First-principles data

compound & symmetry & system & theory & remark & result \\
\hline
amorphous In-Zn oxide (In:Zn = 5:1) & - & O atom (bonded to 3 In; to 4 In without the defect; 2.84 Å from the defect) at an O vacancy holding one H (charge +1; as H on metal; the missing O was bonded to 2 In and 1 Zn; nearest metals Zn at 1.9 Å, In at 2.2 Å, In at 2.6 Å, Zn at 2.7 Å and In at 3.3 Å) & LAK on r2SCAN geometries & such values missed their lab check; a learned potential made the glass; includes a lasting rearrangement of the glass & nuclear quadrupole coupling constant C_Q of ¹⁷O 3.07 MHz \\
HfO2 in the antipolar Pbca structure, dual-substituted on the cation sublattice with 6.25% Mg and 6.25% Mo & - & zero pressure, one Hf28Mg2Mo2O64 SQS & r2SCAN+rVV10 & not checked against measurements & short lattice constant of the pseudocubic cell 4.971 angstrom; middle pseudocubic lattice parameter 5.037 angstrom; length of the longest pseudocubic cell edge 5.199 angstrom \\
amorphous In-Ga-Zn oxide (In:Ga:Zn = 2:1:2) & - & O atom (neighbours Ga at 1.89 Å (which has 4 O), In at 2.09 Å (6 O), In at 2.25 Å (6 O); 2.84 Å from the defect) at an O vacancy holding one H (charge -1; as H on metal; the missing O was bonded to 3 In and 1 Zn; nearest metals In at 1.8 Å, In at 2.2 Å, Zn at 2.2 Å, In at 2.3 Å and Zn at 3.7 Å) & DFT-r2SCAN & not checked against measurements; a learned potential made the glass; it may ionize in a larger cell; metals trap two of the electrons, and in HSE06 such forms are almost never as stable as charge +1; without the cell's charged background, about 0.2 eV higher per unit of positive charge; with the core hole its sign may differ & initial-state ΔBE(O 1s) vs. the O mean in the defect-free film -0.39 eV; O 1s binding energy shift in the initial-state approximation, relative to the same atom without the defect -0.67 eV \\
theta-Al2O3 & C2/m & Mg on Al's site next to Mg on Al's site, charge 0, spin 1, on the Al site with 6 O at a mean 1.93 Å and the Al site with 6 O at a mean 1.93 Å, about Ci symmetry, nucleus: O with 2 Al at 1.82 to 1.96 Å and 1 Mg at 2.13 Å, with the most spin, mean of 2 alike & DD-PBE0 on HSE06 geometries & - & ¹⁷O isotropic hyperfine coupling constant -29.3 MHz; anisotropic ¹⁷O hyperfine coupling constant b (A∥ = a + 2b) -64.7 MHz; nuclear quadrupole coupling constant of ¹⁷O -15.0 MHz; spin density integrated over the atom's Voronoi cell 0.863 electrons \\
Co on the Al site at the coincidence interface between NiAl(110) and Ta-terminated TaN(0001) in the WC structure & - & one solute per 1.51 nm² of interface, lattice-matched at 13:20 surface cells with a 16.1° twist, mismatch strain of 1.5% and -0.6% taken up by TaN & DFT-PBEsol & the same calculation in r2SCAN missed its lab check; an idealized interface, with no sites tried inside the TaN; the conductor would break within itself first & solute-induced change in the work of separation per solute atom in the Rice-Wang model, solute on the NiAl side after fracture (negative = embrittling) 0.98 eV \\
GaN & P6_3mc & Fe substituting for Ga at an a-type threading edge dislocation (TED), Burgers vector 1/3⟨11-20⟩, line along [0001], glide plane (1-100), core structure: 8 ring, one defect per 10.4 Å of line & HSE06 on r2SCAN geometries & the same calculation in r2SCAN missed its lab check in Si & dislocation binding energy for a Fermi level 0.65 eV above the valence band maximum, positive if attractive 0.69 eV; dislocation binding energy for a Fermi level 2.84 eV above the valence band maximum, positive if attractive 1.21 eV \\
otherwise H-covered Si(110) & - & band of the bend of SiH bonded to three Si (4 modes per cell) at the reacting site after the step SiH3CH3(g) → SiH3* + CH3* (at two bonded surface atoms (bare Si and bare Si)), 1.3 nm² cell & DFT-PBEsol & the product may have lower forms & mean harmonic wavenumber weighted by IR intensity 589 1/cm \\
Si-doped GaAlAs2 (P-4m2, 3.12% of Al sites substituted, 3.4×10²⁰ cm⁻³) & - & ordered alloy, periodic dopants in charge state q = 0, undoped lattice parameters from r2SCAN, w/o SOC & DFT-r2SCAN & not checked against measurements; the sampled k-points may miss some valleys & EF relative to the CB edge (undoped host, equal number of excess electrons, jellium countercharge) 0.355 eV \\